Computed values

GaPd2Mg (P4/mmm), neutral magnesium-site vacancy (VMg), calculated in a cell of 32 atoms | DFT-HSE06 | density of states N(E) averaged over approximately EF ± 0.4 eV: 0.303 states/eV per atom
Al6CuTi7 (P2/m) | OFR2 | density of states N(E) averaged over approximately EF ± 0.4 eV: 0.901 states/eV per atom
AlCuTi4 (P4/mmm), neutral aluminum-on-copper antisite defect (AlCu), calculated in a cell of 24 atoms | r2SCAN+rVV10 | density of states N(E) averaged over approximately EF ± 0.4 eV: 0.836 states/eV per atom
AgPd5Si (P4/mmm), cadmium substitutional on silver (CdAg), 1-in-4 replacement | DFT-r2SCAN | density of states N(E) averaged over approximately EF ± 0.4 eV: 0.452 states/eV per atom
AlPd2Ba (R-3m) | DFT-r2SCAN | density of states N(E) averaged over approximately EF ± 0.4 eV: 0.431 states/eV per atom
PdSr2 (Pnma), (001) surface plane, 4.8 Å thick film | DFT (LDA) | density of states N(E) averaged over approximately EF ± 0.4 eV: 0.477 states/eV per atom
ZnAgHf (P4/nmm), neutral hafnium-site vacancy (VHf), calculated in a cell of 24 atoms | DFT-PBEsol | density of states N(E) averaged over approximately EF ± 0.4 eV: 0.535 states/eV per atom
ZnNiPtTi (I-4m2), neutral platinum-site vacancy (VPt), calculated in a cell of 32 atoms | DFT-HSE06 (remark: doubtful: the average over energy may be far from the value at the Fermi level itself, and can even change the other way) | density of states N(E) averaged over approximately EF ± 0.4 eV: 0.295 states/eV per atom
Au5LuY2 (Amm2) | DFT-PBEsol | density of states N(E) averaged over approximately EF ± 0.4 eV: 0.547 states/eV per atom | Voigt–Reuss–Hill shear modulus: 35.32 GPa | Young's modulus E in the Hill approximation: 94.88 GPa | largest normal-mode wavenumber at the simulation cell's Brillouin-zone center: 159.7 cm^-1 | VRH Poisson's ratio: 0.343 | polycrystalline longitudinal sound velocity: 3.355 km/s
CuPd2Sc (P4/mmm), cobalt substitutional on copper (CoCu), 1-in-8 replacement | r2SCAN+rVV10 (remark: doubtful) | density of states N(E) averaged over approximately EF ± 0.4 eV: 0.168 states/eV per atom
cabriite (SnCuPd2) | DFT (LDA) | density of states N(E) averaged over approximately EF ± 0.4 eV: 0.465 states/eV per atom
Cu2Ca2Sr (Cc), neutral calcium-site vacancy (VCa) (3-fold site), calculated in a cell of 30 atoms | DFT-r2SCAN | density of states N(E) averaged over approximately EF ± 0.4 eV: 0.626 states/eV per atom
Sc4NiCu2Ga (R-3m), neutral Ni-on-Ga antisite, 32-atom cell | DFT-PBEsol | density of states N(E) averaged over approximately EF ± 0.4 eV: 0.720 states/eV per atom
AlRh5 (Cmmm), zinc substitutional on aluminum (ZnAl), 1-in-6 replacement | r2SCAN+rVV10+SOC | density of states N(E) averaged over approximately EF ± 0.4 eV: 1.098 states/eV per atom
In3Ru2Sc3 (P-62m) | DFT-HSE06 | density of states N(E) averaged over approximately EF ± 0.4 eV: 0.502 states/eV per atom
SnAu3La3Mg2 (Amm2), silver substitutional on magnesium (AgMg), 1-in-8 replacement | DFT-PBEsol | density of states N(E) averaged over approximately EF ± 0.4 eV: 0.656 states/eV per atom